Computed values

HSE predicts that monoclinic TaMoS2Te2 [Pm] has a computed bandgap energy of 0.00 eV.